bare Si(111) reconstructed 2×2 with adatoms and rest atoms, surface Si atom (bonded to 2 Si, and to O of the adsorbate; 0.3 Å above the adsorbate-free surface's top heavy atom) beside reacted MoO2Cl2 (split into ClMoO2 (on Si) and Cl (on Si)), surface concentration Γ = 0.65 nm⁻² by r²SCAN on r²SCAN+rVV10 geometries (remark: the real surface's full reconstruction is left out; other products may be lower; less sure, as electrons probably drifted into a level that the hole pulls down) → Bader charge of Si (with the core hole, counting its charge) 0.21 e